Formula  Space group  Case  Theory  Remark  Result
indium gallium zinc oxide (ZnInGaO₄)  R3m  antimony dopant on a zinc site  DD-RSH-CAM  the host's gap may be too wide  (+3/+1) defect level above the top of the valence band 3.55 eV; (+3/+1) defect level below the bottom of the conduction band 0.92 eV
tetragonal (P42/nmc) Hf0.5Zr0.5O2 with Be on 3.12% of the cation sites and compensating vacancies on 1.56% of the O sites  -  clamped to the polar phase's (111) plane at 0% biaxial strain, in its own lowest orientation, one quasi-random Zr16Hf15BeO63 cell  DFT (r2SCAN)  not checked against measurements; the tetragonal cell is distorted, and is tetragonal only on average  mean optical dielectric constant 4.81
gaseous Se(NMe2)⁺  -  singlet, cation of: (dimethylamido)selenium  ωB97X-D3(BJ)  -  Se–N interatomic distance 1.698 Å
W(110) (clean surface)  -  reaction MoCp2H2 → MoH(C5H5)2* + H* (MoCp2H2 = bis(cyclopentadienyl)dihydridomolybdenum), A = 1.13 nm², P = 10 Pa  transition-state theory on optB88-vdW//r2SCAN+rVV10  r2SCAN+rVV10 missed its lab check on sticking probabilities; assumes that the H is carried off; the adsorbed molecule has a nearly broken bond  log10 of the site-normalised net rate (s⁻¹) at 150 °C, parallel reactions not considered 4.2; log10 of the site-normalised net rate (s⁻¹) at 250 °C, parallel reactions not considered 4.2; log10 of the site-normalised net rate (s⁻¹) at 350 °C, parallel reactions not considered 4.1; log10 of the site-normalised net rate (s⁻¹) at 450 °C, parallel reactions not considered 4.1
Cu(111) (clean surface)  -  trichloro(cyclopentadienyl)hafnium adsorbed on a full inhibitor layer of aniline (bound by aniline → C6H6N* + ½ H2; 5.4 per nm²), surface cell area 1.48 nm²  optB88-vdW//r2SCAN+rVV10  not checked against measurements  energy of molecular adsorption, with negative values meaning bound -0.60 eV
excess Rh atom in non-crystalline NbN  -  inserted into the largest voids, then relaxed, average over sites  DFT (r2SCAN)  not checked against measurements; a learned potential made the glass; the glass settled further at some sites  solution energy relative to bulk Rh 0.21 eV
isolated neutral S–Hg atom pair  -  lowest electronic state found, relative to the separated-atom limit  scalar-relativistic LDA  not checked against measurements  pair interaction energy at an interatomic distance of 2.2 Å -1.341 eV; pair interaction energy at an interatomic distance of 2.4 Å -1.106 eV
Y-doped wurtzite Al₀.₆₇Sc₀.₃₃N with Y on 16.7% of cation sites  -  (0001) film, +1% epitaxial strain, one Al₂₄Sc₁₆Y₈N₄₈ SQS supercell, single-domain state  r2SCAN+rVV10  not checked against measurements  stiffness coefficient C11 251 GPa; stiffness coefficient C12 147 GPa; stiffness coefficient C13 127 GPa; stiffness coefficient C33 156 GPa; stiffness coefficient C44 103 GPa
trigonal LN  -  antimony dopant on a niobium site  DD-RSH-CAM  this charge state isn't settled  shortest Sb–O separation, defect charge +4 1.88 Å; displacement of Sb from the lattice site in charge state +4 0.22 Å; shortest Sb–O separation, defect charge +3 1.88 Å; displacement of Sb from the lattice site in charge state +3 0.17 Å; shortest Sb–O separation, defect charge 0 1.93 Å; displacement of Sb from the lattice site in charge state 0 0.10 Å
(0001)-cut slab of B4 (wurtzite, P63mc) GaN with 3 cationic layers and vacuum on both sides  -  bare, faces named by its polarization as cut  r2SCAN+rVV10  not checked against measurements; the film left that phase as it relaxed, and what it became depends on the search  surface excess energy per unit area relative to the parent crystal, averaged over both sides 2.133 J/m2; total energy with respect to the bulk wurtzite structure (space group P63mc) 779.4 meV per cation; vacuum level offset ΔE_vac (positive polar face minus negative polar face) 0.00 eV
PbTiO₃ with the perovskite structure  -  (001) film at 0% biaxial strain, space group Amm2, pseudocubic axes a ≤ b, single domain at 0 K and fixed strain  DFT-PBEsol  the same calculation in r2SCAN+rVV10 missed its lab check; functionals disagree over twofold along one direction; the cell is polar, so this may be a frozen ferroelectric's response  lowest principal static dielectric constant 34.6; principal static dielectric constant ε_2 (ε_1 ≤ ε_2 ≤ ε_3) 331; largest principal zero-frequency dielectric constant 500
the aqueous cleavage of the Ti-N bond of Ti(OOH)(OH)2-NHTi(OH)3 (a cluster model of titanium nitride in peroxide) by HCl  -  3 further explicit waters, etchant at 1 mol/L, its parts already together, a path on which the metal first binds the new group  LC-ωPBE-D3(BJ)/SMD//B3LYP-D4  this method missed its lab check; the metal has fewer neighbors than in many solids, so may react far more easily than its film; the metal may hold too few waters; ωB97M-V's barriers on metals are below measured ones; forms with a further bridge, which can be much lower, were left out  activation free energy at 25 °C (largest rise from the reactants or any earlier minimum) 40.5 kJ mol⁻¹; common logarithm of the transition-state theory (TST) rate per bond per second with 1 molar pre-associated etchant at 25 °C 5.7
gaseous TiCl2Br2  -  name: dibromodichlorotitanium  binary-encounter-Bethe (BEB) theory on Hartree-Fock orbitals with an ωB97M-V threshold  not checked against measurements; Hartree-Fock's electronic state may differ from DFT's  electron-impact ionisation rate coefficient for Maxwellian electrons at kT = 2 eV 2.5e-16 m³/s; electron-impact ionisation rate coefficient for Maxwellian electrons at kT = 3 eV 2.7e-15 m³/s; electron-impact ionisation rate coefficient for Maxwellian electrons at kT = 5 eV 2e-14 m³/s; electron-impact ionisation rate coefficient for Maxwellian electrons at kT = 10 eV 1.1e-13 m³/s
Li₂RhAl  F4̄3m  -  DFT-PBEsol  not checked against measurements  Drude plasma frequency squared, (ħω_p,D)² 43.2 eV²
one Mn atom on free-standing pristine monolayer 1H-TaS2  -  -  rev-vdW-DF2  the same calculation in r2SCAN+rVV10 missed its lab check  depth of the deepest binding site below the free-atom energy (positive if bound) 3.62 eV; transition-state energy for penetration relative to the free atom -0.71 eV; energy at the most stable site relative to bulk Mn 0.32 eV; energy relative to bulk Mn at the transition state for passing through 3.22 eV
theta-aluminum oxide  -  aluminum vacancy, charge -2, spin 1/2, on the Al site with 4 O at a mean 1.77 Å, about Cs symmetry, nucleus: Al with 4 O at 1.73 to 1.77 Å, 3.18 Å from the atom with the most spin  PBEsol on HSE06 geometries  the isotropic part lacks core polarization  isotropic hyperfine parameter a for ²⁷Al -1.09 MHz; ²⁷Al dipolar hyperfine coupling b (A_∥ = a_iso + 2b) 0.49 MHz